Calculated properties

| compound | space group | theory | remark | E_f [eV atom⁻¹] | experiment |
|---|---|---|---|---|---|
| TiTe2 | P6_3mc, no. 186 | MS-PBEl | doubtful: it includes the strain energy of another functional's geometry | -0.7 | TiTe2 (P-3m1): formation enthalpy = -50.9 kcal/mol |
| ZrVSe4 | P2/m | SCAN | doubtful: it includes the strain energy of another functional's geometry | -1.1 | - |
| Rb2CdGeTe4 | I-42m, no. 121 | r²SCAN | - | -0.7 | - |
| Ag2AlInSTe3 | P1, no. 1 | MACE-MPA-0 (machine-learned potential) | - | -0.4 | - |
| Mg3Cd2ZnTe6 | P-4m2, no. 115 | PBEsol+D3 | doubtful: it includes the strain energy of another functional's geometry | -0.5 | - |
| cubic Laves phase TaCo2 | - | r²SCAN | - | -0.1 | - |
| Sn2WMoTe8 | P3m1 | r²SCAN+rVV10 | - | 0.0 | - |
| Sr4Rh2Au2CN | I4/mmm, no. 139 | MACE-MPA-0 (machine-learned potential) | - | -0.5 | - |
| Hf2Nb3WN6 | Amm2, no. 38 | GGA-PBEsol | - | -1.3 | - |
| Ba2ZnF6 | I4/mmm | SevenNet-l3i5 (machine-learned potential) | - | -3.4 | - |
| Mo4V5CrCo2 | C2/m, no. 12 | LDA | doubtful: it includes the strain energy of another functional's geometry | 0.0 | - |
| IrPdGe2Si2 | R-3m, no. 166 | r²SCAN-L | doubtful: it includes the strain energy of another functional's geometry | -0.1 | - |
| Mg6S5Se | C222 | GGA-PBEsol | - | -1.4 | - |
| ZrVFe2Ir2Ga2 | P-4m2, no. 115 | r²SCAN | - | -0.4 | - |
| Ba2MgSeO6 | Fm-3m, no. 225 | r²SCAN | - | -2.3 | - |
| RuNi3Al4 | P4/mmm, no. 123 | GGA-PBEsol | - | -0.7 | - |
| Sn3HgZn3S7 | R3m, no. 160 | HSE | - | -0.4 | - |
| Be2SnSiP4 | I-4, no. 82 | r²SCAN | - | -0.4 | - |
| Au2CuIn4 | R-3m, no. 166 | WC | doubtful: it includes the strain energy of another functional's geometry | -0.1 | - |
| Ta4VMn5 | P4/mmm, no. 123 | optB88-vdW | doubtful: it includes the strain energy of another functional's geometry | -0.3 | - |
| CsIn5S8 | C2/m, no. 12 | r²SCAN | - | -0.9 | - |
| MgGeTe2 | P4/mmm, no. 123 | RPA@r²SCAN | - | -0.5 | - |
| Y2Re2CSi2 | C2/m | PET-OMat-S (machine-learned potential) | - | -0.7 | - |
| GaAl2S3 | C2/m, no. 12 | rev-vdW-DF2 | - | -0.9 | - |
| CaPbCl4 | C2/m, no. 12 | rSCAN | doubtful: it includes the strain energy of another functional's geometry | -2.0 | - |
| LaLiCdAs2 | P3m1, no. 156 | vdW-DF2 | - | -0.9 | - |
| YZn2Ga2 | P4/nmm, no. 129 | SevenNet-0 (machine-learned potential) | - | -0.4 | - |
| HfCuSiAs | P4/nmm, no. 129 | r²SCAN | - | -0.6 | - |
| PtPd2NiGe4 | Pm, no. 6 | WC | doubtful: it includes the strain energy of another functional's geometry | -0.5 | - |
| IrAu5 | Cmmm, no. 65 | r²SCAN | doubtful: it includes the strain energy of another functional's geometry | 0.3 | - |
| BaCaTa2O6 | P4/mmm, no. 123 | optB86b-vdW | doubtful: it includes the strain energy of another functional's geometry | -3.1 | - |
| ZrPt2Se4Te2 | Cm, no. 8 | BEEF-vdW | - | -0.6 | - |